Simulation summary

| Formula | Symmetry | System | Functional | Remark | Result | observed |
|---|---|---|---|---|---|---|
| lithium hydroxide (LiOH) | P4/nmm | atomically thin sheet, 2 layers | PBE | - | ionisation energy 4.70 eV | - |
| beryllium selenide (BeSe) | P6₃mc | Bi substitutional on Se, under -3% of biaxial strain in the (0001) plane, 1 in 18 | PBEsol | - | substitution energy E_sub 4.12 eV | - |
| orthorhombic tridymite (SiO2) | C2221 | (110) surface, 13.1 Å film | LDA | - | CBM depth below vacuum 4.65 eV | SiO2 (phase not stated): electron affinity 0.9 eV |
| IrRu₂VO₈ | Pm | - | LDA | - | electronic density of states near the Fermi level (within about 0.4 eV) 0.626 states/eV per atom; spin polarization around the Fermi energy 15.75 %; largest local magnetic moment (spin contribution) 0.317 μB; mixing energy relative to Ru₃IrO₈ and V₃IrO₈ in the P2/m structure 15.03 meV atom⁻¹ | - |
| Si₃C₂Ge(100) | Imm2 | 9.7 Å film | PBE | - | ⟨d_NN⟩ 1.963 angstrom; extent of the slab's atomic coordinates along the surface normal 9.561 angstrom; minimum interatomic distance 1.805 angstrom | - |
| aluminum antimonide (AlSb) | - | (112̄0)-oriented slab, about 11 Å thick, with P for the outermost Sb | PBEsol | - | CBM depth below vacuum 4.08 eV | - |
| Mo₂W₅ | C2/m | - | EAM (force field) | - | B_0 293 GPa | - |
| VMgLiO₄ | Cmcm | neutral Mg interstitial, 28-atom cell | PBE | - | largest host-atom relaxation distance 1.727 angstrom | - |
| MnVSi₄ | C2/m | - | MACE-MPA-0 (machine-learned potential) | - | modulus of rigidity (Hill average) 119.6 GPa; Hill Young's modulus E_H 297.5 GPa; Poisson's ratio from the Hill-averaged bulk and shear moduli 0.244; polycrystalline longitudinal sound velocity 8.393 km/s; transverse elastic wave velocity in the polycrystal 4.883 km/s; Debye temperature Θ_D from the average sound velocity 703.6 K | - |
| NbTaP₂(100) | Imm2 | 8.3 Å film | PBE | doubtful: it includes the strain energy of another functional's geometry | surface energy 2.78 J/m^2 | - |
| ZrTiO4 | Pmn21 | (100) surface, 7.8 Å film | PBEsol | - | CBM depth below vacuum 3.51 eV | - |
| Bi₄Se₃SI₄ | Pm | - | PBEsol | - | calculated band gap E_g 1.42 eV | - |